Computed values

## wurtzite GaAs in P63mc
derived from HSE06, and from the study of doping limits (r²SCAN, against HSE06's band edges) results
span between the two doping limits: 2.58 eV

## TiVSb4 in P2/m, (101) surface plane
r2SCAN meta-GGA results
surface energy: 0.8 J/m²

## CsY4Ge5 in Cmcm
r2SCAN meta-GGA results
volume: 28 Å³ per atom

## Ca3Sc8ThO16 in P21
r2SCAN meta-GGA results
volume: 12 Å³ per atom

## Ho2ScHfB8 in P6/mmm, (0001) surface plane
DFT (PBEsol) results
surface energy: 3.0 J/m²

## Sc3ZnC in Pm-3m, (100) surface plane
r2SCAN meta-GGA results
surface energy: 1.3 J/m²

## half-Heusler ZrNiSn in F-43m, elements: metals
r2SCAN meta-GGA results
remark: another defect is cheaper
energy of the cheapest swap of two unlike atoms: 5.26 eV

## ZnHfN2 in P3m1, (01-13) surface plane
r2SCAN meta-GGA results
remark: may be polar
surface energy: 1.8 J/m²